Computed values

r²SCAN+rVV10 predicts that Br1 La5 Si3 in #193 has a shear modulus of 33 GPa and a Young's modulus of 83 GPa.
DFT-r2SCAN gives In1 Pd4 Sn1 in #26 a shear modulus of 42 GPa and a Young's modulus of 116 GPa.
DFT-r2SCAN predicts that ordered KBa$_{0.5}$Ca$_{0.5}$NbO$_{4}$ in #164 has a shear modulus of 23 GPa and a Young's modulus of 61 GPa.
DFT-r2SCAN predicts that Mg1 O1 Sc3 in #221 has a shear modulus of 68 GPa and a Young's modulus of 162 GPa.
DFT-r2SCAN predicts that B8 C4 Sc1 Ti3 V4 W4 in #38 has a shear modulus of 186 GPa and a Young's modulus of 460 GPa.
DFT-r2SCAN gives Fe6P2H in Fm-3m a shear modulus of 62 GPa and a Young's modulus of 165 GPa.
r²SCAN+rVV10 gives Al2 C9 O1 Si8 in #8 a shear modulus of 170 GPa and a Young's modulus of 404 GPa.
DFT-r2SCAN predicts that Cu1 Li1 Mg3 S4 in #160 has a shear modulus of 48 GPa and a Young's modulus of 120 GPa.
DFT-r2SCAN gives C1 Ta1 V1 in #62 a shear modulus of 135 GPa and a Young's modulus of 346 GPa.
DFT-r2SCAN gives Ca4Ge3Si in Pm a shear modulus of 40 GPa and a Young's modulus of 95 GPa.
DFT-r2SCAN gives ordered CdSn$_{0.5}$Ge$_{0.5}$N$_{2}$ in #82 a shear modulus of 60 GPa and a Young's modulus of 159 GPa.
DFT-r2SCAN predicts that Al1 Lu1 in #221 has a shear modulus of 42 GPa and a Young's modulus of 106 GPa.
DFT-r2SCAN predicts that La1 Mg2 Si2 in #123 has a shear modulus of 54 GPa and a Young's modulus of 128 GPa.
DFT-r2SCAN predicts that Mg1 O2 V1 in #141 has a shear modulus of 113 GPa and a Young's modulus of 280 GPa.
DFT-r2SCAN gives B2 Co7 Fe8 in #127 a shear modulus of 104 GPa and a Young's modulus of 266 GPa.
DFT-PBEsol predicts that B3 Mo8 Zr18 in #12 has a shear modulus of 43 GPa and a Young's modulus of 116 GPa.
DFT-r2SCAN predicts that TiNi4PtAl2 in I4/mmm has a shear modulus of 83 GPa and a Young's modulus of 219 GPa.
DFT-r2SCAN predicts that C2 Ta2 Zr1 in #71 has a shear modulus of 143 GPa and a Young's modulus of 352 GPa.
DFT-r2SCAN gives Al2TeO6 in P42/mnm a shear modulus of 147 GPa and a Young's modulus of 362 GPa.
DFT-r2SCAN gives Ca2 N1 Sn1 in #63 a shear modulus of 34 GPa and a Young's modulus of 85 GPa.
DFT-r2SCAN predicts that O4 Si1 V2 in #65 has a shear modulus of 114 GPa and a Young's modulus of 281 GPa.
DFT-r2SCAN gives Ti2WB2 in Cmmm a shear modulus of 155 GPa and a Young's modulus of 381 GPa.
DFT-r2SCAN predicts that Ca2 O7 Sb2 in #74 has a shear modulus of 96 GPa and a Young's modulus of 240 GPa.
DFT-r2SCAN predicts that Ca2 O4 Pb1 in #55 has a shear modulus of 59 GPa and a Young's modulus of 152 GPa.
r²SCAN+U gives 2H delafossite CuGaO$_{2}$ a shear modulus of 63 GPa and a Young's modulus of 168 GPa.
r²SCAN+rVV10 predicts that Cd3 In1 N1 S3 in #31 has a shear modulus of 20 GPa and a Young's modulus of 56 GPa.
DFT-r2SCAN predicts that Be5Zn7P8 in P-4m2 has a shear modulus of 48 GPa and a Young's modulus of 120 GPa.
DFT-PBEsol gives Be2 C4 Y1 in #63 a shear modulus of 32 GPa and a Young's modulus of 88 GPa.
DFT-r2SCAN predicts that Al3 Ir1 in #194 has a shear modulus of 63 GPa and a Young's modulus of 168 GPa.
DFT-r2SCAN predicts that Co1 Ge2 Zr6 in #189 has a shear modulus of 53 GPa and a Young's modulus of 140 GPa.
DFT-r2SCAN predicts that PbGe7O16 in Cmmm has a shear modulus of 125 GPa and a Young's modulus of 317 GPa.
DFT-r2SCAN gives Dy1 Ni2 Si1 in #166 a shear modulus of 48 GPa and a Young's modulus of 128 GPa.